Task: estimate the TASK result for Ag2O3 (Fdd2).
Answer: calculated direct–fundamental bandgap difference (TASK) 0.18 eV

Task: estimate the HSE06 result for thallium magnesium chloride (Pnma).
Answer: calculated Eg 5.30 eV

Task: estimate the r²SCAN result for bismuth magnesium titanate (P2₁/c).
Answer: volume per atom 12.1 Å³/atom

Q: What does GGA-PBE give for Ho2O2BrCl (Pmma)?
A: The volume per atom is 22.0 Å³/atom.

Task: estimate the r²SCAN result for BaPtSi (P2₁3).
Answer: G 31 GPa and elastic modulus 83 GPa

Q: What does r²SCAN give for Li₁₀Zn₂O₇ (P-1)?
A: The magnetization M is 0.00 μB/atom.

Task: estimate the r²SCAN result for K₅CuO₂I₂ (Pbam).
Answer: volume per atom 27.2 Å³/atom

Q: What does r²SCAN+U fit to orders, mean field give for RbCoF₄ (Cmcm) (transition: Néel)?
A: The molecular-field Néel point (fit to ordered spin states) is 476 K.

Q: What does GGA-PBE give for NaCrTe₂ (Fd-3m)?
A: The volume per atom is 26.2 Å³/atom.

Task: estimate the r²SCAN+rVV10 result for Nb₃SeI₆ (Cm).
Answer: magnetization M 0.00 μB/atom

Q: What does r²SCAN+rVV10 give for Na₂H₂S₃O₁₀F₂ (P2₁2₁2)?
A: The density ρ is 2.24 g/cm3, the ΔE vs. competing phases is 24 meV per atom and the cohesion energy is 4.10 eV/atom.

Task: estimate the r²SCAN result for EuBeP (P-6m2).
Answer: volume per atom 18.0 Å³/atom

Task: estimate the GGA-PBE result for LaPt₂Al₃ (P6/mmm).
Answer: formation enthalpy -0.97 eV/atom

Q: What does r²SCAN give for Ni3CuAlSi3 (Pmm2)?
A: The formation enthalpy is -0.29 eV/atom.

Task: estimate the r²SCAN result for CuAgZn₂ (I4/mmm).
Answer: calculated Eg 0.00 eV

Q: What does r²SCAN+rVV10 give for NaCaSb (P6₃/mmc)?
A: The volume per atom is 27.9 Å³/atom.

Q: What does HSE06 give for Na₂PdI₄ (P4/mmm)?
A: The calculated Eg^dir is 1.56 eV.

Q: What does HSE06 give for K₂NaAlH₆ (Fm-3m)?
A: The calculated Eg^dir is 3.93 eV.

Task: estimate the HSE06 result for Rb₂Ac₃AsS₄ (P6₃/mmc).
Answer: calculated Eg^dir 2.08 eV

Task: estimate the r²SCAN result for TaCoIr2 (P4/mmm).
Answer: cohesion energy 7.25 eV/atom

Q: What does r²SCAN+D4 give for platinum(II) bromide (C2/m)?
A: The calculated Eg is 0.78 eV.

Q: What does r²SCAN give for ZrTiAsH (P4/nmm)?
A: The formation enthalpy is -0.83 eV/atom.

Q: What does r²SCAN give for Re₄CoOsIr₂ (Amm2)?
A: The highest magnetic moment on any atom is 0.86 μ_B, the saturation magnetisation μ_0M_s is 0.00 T, the Fermi-level spin polarization magnitude is 0.0 % and the E(lowest non-FM order) − E(FM) is -13 meV per magnetic atom.

Q: What does HSE06 give for SbBr₄Cl (P-1)?
A: The calculated Eg^dir is 1.84 eV.